Simulation summary

At the rev-vdW-DF2 level, the reaction N2H4* → 2 NH2* on Ir(111) precovered with 1.9 hfac per nm² (1.61 nm² cell, hfac: hexafluoroacetylacetonate) (remark: this method missed its lab check on clean surfaces' barriers; the layer rearranges into a higher form than its reference, and a lower one may exist; the barrier may be too low, as DFT didn't follow the whole path) shows an E$_{TS}$ − E(separately adsorbed products) of 1.28 eV. According to harmonic transition-state theory on RPBE//rev-vdW-DF2, the reaction Al(CH3)* → Al* + CH3* on Al/Rh-terminated RhAl(110) precovered with 5.9 P per nm² (simulation cell of 1.01 nm² in the surface plane) (remark: the surface itself rearranges; the barrier may be too low, as DFT didn't follow the whole path) has a log10 of the forward rate constant in s⁻¹ at 200 °C of -3.4, a log10 of the forward rate constant in s⁻¹ at 300 °C of -0.6, a log10 of the forward rate constant in s⁻¹ at 400 °C of 1.3 and a log10 of the reverse rate coefficient in s⁻¹ per surface site at 300 °C, for unit coverages of the reacting species of 1.7. According to HSE06 on r2SCAN geometries, an O atom (bonded to 4 In; 3.77 Å from the defect) at interstitial H (charge +1; as a hydroxyl; nearest metals Ga at 2.2 Å, Ga at 2.4 Å, Zn at 2.5 Å, In at 3.0 Å and In at 3.0 Å) in a-In–Ga–Zn–O with cation ratio In:Ga:Zn = 3:2:1 (remark: such values missed their lab check; a learned potential made the glass; the sign means little, as η is near 1) has an electric quadrupole coupling constant C_Q of the O-17 nucleus of 2.54 MHz. At the rev-vdW-DF2 level, the reaction H$_2$* + Cl* → HCl* + H* on Rh(211) precovered with 5.6 Cl per nm² (simulation cell of 1.07 nm² in the surface plane) (remark: this method missed its lab check on clean surfaces' barriers) shows an activation energy E$_a$ (reference: reactants adsorbed separately) of 0.87 eV and an E$_{TS}$ − E(separately adsorbed products) of 0.83 eV.